[HSE06] Hf3Si (Pm-3n): electronic density of states near the Fermi level (within about 0.4 eV) = 0.872 states/eV per atom
[r2SCAN] AgGaTe2 (R3m), (11-20) surface, 4.4 Å film: calculated lowest direct band-gap energy E_dir = 2.163 eV [expt.: bulk AgGaTe2 (chalcopyrite, I-42d): band gap = 1.32 eV (298 K, direct)]
[rev-vdW-DF2] Sb8SeS5Te6 (Cm): calculated density = 5.752 g/cm^3, mean NN distance = 2.834 Å, a-axis lattice constant = 38.76 Å, b-axis length = 4.123 Å, cell parameter along the c axis = 7.163 Å, lattice parameter β (conventional cell) = 93.41 °
[PBEsol] PtCu6 (R-3m), gold substitutional on platinum (Au_Pt), 1 in 4: substitutional energy = 0.42 eV
[PBEsol] BaCaAl4O8 (Pm): photon energy at which the absorption coefficient reaches 10 μm⁻¹ = 5.251 eV, reflectivity at 589 nm = 9.972 %, 589 nm refractive index = 1.923, extinction coefficient κ (λ = 589 nm) = 0.000, 193 nm refractive index = 2.277, extinction coefficient κ (λ = 193 nm) = 0.342
[PBEsol] (10-10)-oriented WTi2O6 surface (P-31m), 4.3 Å film: total magnetic moment per atom = 0.13 μB per atom
[r2SCAN] Ga2BP3 (Cm): average volume per atom = 17.1 Å³/atom
[r2SCAN+rVV10] K2AlH5 (P4/mmm), Si substituting for Al, 1 in 4 (remark: doubtful): total magnetization of the cell = 0.407 μB, maximum spin magnetic moment on a single atom = 0.011 μB
[PBEsol+DMFT] CrPO5, nitrogen substitutional on phosphorus (N_P) in a sheet, 1 in 4: largest long-lived d-shell local moment in the paramagnetic state = 1.046 μB, largest equal-time local magnetic moment of any d shell = 1.813 μB
[MACE-MPA-0 (machine-learned potential)] ordered HgS0.125Te0.875 (Fmm2), neutral vacancy on the mercury sublattice (V_Hg) (site 1 of 4), 32-atom cell, from the pure elements: formation energy = 0.63 eV
[SCAN0] ordered Mg0.8Zn0.2S0.2Te0.6Se0.2 (P1) (remark: doubtful: it includes the strain energy of another functional's geometry): energy relative to the composition-weighted average of Mg4ZnSSe4 and Mg4ZnSTe4 in their P1 forms = 10.59 meV atom⁻¹
[r2SCAN] ordered Mg0.2Cd0.4Hg0.4S (Imm2), neutral vacancy on the cadmium sublattice (V_Cd) (site 2 of 2), 30-atom cell (remark: doubtful: the moment doesn't fit the electron count, so bands are partly filled on this k-mesh): total magnetization of the cell = 1.179 μB, maximum spin magnetic moment on a single atom = 0.184 μB